Computed values

With rev-vdW-DF2, we obtain for the band of the skeletal bend at N bonded to two C and Hf (mixed with the rock of CH3 bonded to C; the highest in wavenumber of 3 such; one mode per cell) at the reacting site after the step O-H* + Hf(NEt2)4 → O-Hf(NEt2)3* + HNEt2 on α-cristobalite SiO<sub>2</sub>(101) surface with 4.9 single silanol groups per nm² (simulation cell of 1.6 nm²) (remark: such values missed their lab check in r2SCAN+rVV10; the product may have lower forms) a ν̃_harm of 554 cm^-1.